First-principles data

Task: estimate the DFT (LDA) result for beryllium-doped HfO2 in the polar Pca2_1 phase, Be on 3.12% of cation sites with compensating V_O on 1.56% of O sites (relaxed lattice parameters and positions (zero stress), one Hf31BeO63 SQS, no configurational averaging) (remark: not checked against measurements).
Answer: Hill bulk modulus 221 GPa and Hill shear modulus 110 GPa

Task: estimate the r2SCAN+rVV10 result for monoclinic (P21/c) HfO2 with B on 6.25% of the cation sites and compensating vacancies on 1.56% of the O sites (stress-free, one quasi-random Hf30B2O63 cell) (remark: not checked against measurements).
Answer: Hill bulk modulus 212 GPa and Hill shear modulus 97 GPa